{"compound": "Ir thermal ALD on Ir(100) with IrF6 as the precursor and Si2H6 as the co-reactant", "system": "doses: 10 Pa for 2 s then 100 Pa for 10 s, with 5 s purges", "method": "a mean-field microkinetic model on rev-vdW-DF2 (worse than guessing on published processes)", "remark": "this model missed its lab check; some by-products' volatility is assumed; by-products leave only because the model's crowding weakens their binding; self-limited growth", "net growth per cycle (GPC) of Ir at 300 °C [atoms/nm²]": 0.32, "net growth per cycle (GPC) of Ir at 400 °C [atoms/nm²]": 1.3}